According to DD-RSH-CAM, F on S's site in Zn4SeS3 [P-43m] (an ordered alloy) (remark: this method missed its lab check) has a transition level above valence band (+1/-1) of 2.70 eV and a transition level below conduction band (+1/-1) of 1.01 eV.
At the DFT (r2SCAN) level, O_i in B1 magnesia (N↑ − N↓ equivalent to 0 μB at q = 0 and 1 μB at q = -1) (remark: one charge is never the lowest (negative U); this method missed its lab check) shows a transition level above valence band (0/-1) of 4.23 eV and a transition level below conduction band (0/-1) of 1.46 eV.
According to rev-vdW-DF2, an adatom of Au on free-standing monolayer WSi2N4 (remark: such values missed their lab check) has a transition level above valence band (+1/0) of -0.23 eV, a transition level below conduction band (+1/0) of 2.31 eV, a transition level relative to the vacuum level (+1/0) of -5.58 eV, a transition level above valence band (0/-1) of 0.71 eV, a transition level below conduction band (0/-1) of 1.36 eV and a transition level relative to the vacuum level (0/-1) of -4.63 eV.
According to hybrid DFT (HSE06), Cu_i–Sr_Hf in monoclinic hafnium dioxide (global-minimum configuration found for each charge state) (remark: not checked against measurements) has a transition level above valence band (+1/0) of 1.13 eV, a pressure coefficient of the transition level's height above the valence band (+1/0) of -2 meV/GPa and a pressure coefficient of the transition level's depth below the conduction band (+1/0) of 2 meV/GPa.
According to PBEsol on r2SCAN geometries, one Ti interstitial in porous carbon-doped oxide (SiCOH) with a methyl-to-Si ratio of 2/3 (average of the lowest-energy sites of the cells) (remark: not checked against measurements; the glass is a bond-switching model) has a transition level above valence band (+2/+1) of 1.90 eV and a transition level above valence band (+1/0) of 3.12 eV.
According to HISS, P_N–Ca_Ga in wurtzite gallium(III) nitride [P63mc] (N↑ − N↓ equivalent to 1 μB at q = 0 and 0 μB at q = -1) (remark: the pair isn't bound at some charges; this method missed its lab check) has a transition level above valence band (0/-1) of 1.45 eV and a transition level below conduction band (0/-1) of 2.60 eV.
According to dielectric-dependent range-separated hybrid r2SCAN, Fe on Mo's site beside O on S's site in free-standing monolayer 2H-MoS2 (remark: such values missed their lab check) has a transition level above valence band (+1/0) of 0.72 eV, a transition level below conduction band (+1/0) of 2.03 eV, a transition level relative to the vacuum level (+1/0) of -5.93 eV, a transition level above valence band (0/-1) of 1.65 eV, a transition level below conduction band (0/-1) of 1.10 eV and a transition level relative to the vacuum level (0/-1) of -5.01 eV.
At the DD-r2SCAN level, Ru_Ti in rutile (titania) (N↑ − N↓ equivalent to 2 μB at q = 0 and 1 μB at q = -1) (remark: depends on the cell's size) shows a transition level above valence band (0/-1) of 2.25 eV and a transition level below conduction band (0/-1) of 1.23 eV.